Computed values

Within LAK, TaCu3 (space group P63/mmc) is found to have a density of states within about 0.2 eV of the Fermi level of 0.771 states/eV per atom.
Within DFT-r2SCAN, orthorhombic PbZn$_3$SSe$_3$ (space group #25) (remark: without LO-TO splitting) is found to have a highest zone-center phonon frequency of 283 cm-1.
Within r²SCAN+rVV10, monoclinic MoSTe (space group #12) is found to have a mean distance from the Mo site to its first shell of neighbours of 2.427 Å.
monoclinic HfZr$_5$N$_2$ (space group #5) was studied in DFT-HSE06, where its density of states within about 0.4 eV of the Fermi level equals 0.370 states/eV per atom and its energy of mixing from Hf3N and Zr3N in the P6322 structure equals -0.851 meV/atom.
Within DFT-PBEsol, monoclinic Mg$_2$Zn$_2$S$_2$SeTe (space group #6) is found to have a static dielectric constant of 8.9.
rhombohedral Mg$_3$ZnGe$_2$O$_8$ (space group #166) was studied in rigid-ion Morse (force field), where its shear modulus (Hill average) equals 86.42 GPa, its Young's modulus (Hill average) equals 222.3 GPa, its highest zone-centre vibration of the computed cell equals 880.8 cm⁻¹, its energy of mixing from Mg2GeO4 and Zn2GeO4 in the Fd-3m structure equals 0.852 meV/atom, its Poisson's ratio (Hill average) equals 0.286 and its longitudinal speed of sound in a polycrystal equals 7.796 km/s.
rhombohedral InAlPSb (space group #160) (under uniaxial strain of +1.2% in the [1$\bar{1}$00] direction) was studied in DFT-HSE06, where its volume equals 27.5 Å³/atom.
rhombohedral SrSnS$_2$ (space group #166) was studied in GLLB-SC, where its hole mass (harmonic mean over directions) equals 0.443 m_e.
Within sX-LDA, rhombohedral CaIn$_2$PbBr$_6$ (space group #146) (under uniaxial strain of -3% in the [0001] direction) is found to have a theoretical smallest direct gap of 3.309 eV.
Within GW (G₀W₀@HSE06), KNaAu2Se2 (space group Amm2) is found to have a theoretical band gap of 2.92 eV.
Within DFT-r2SCAN, In4S2Te3Se (space group P1) is found to have a static dielectric constant of 11.9.
orthorhombic NiCu (space group #59) was studied in PBEsol+SOC, where its net magnetic moment equals 0.12 μB/atom.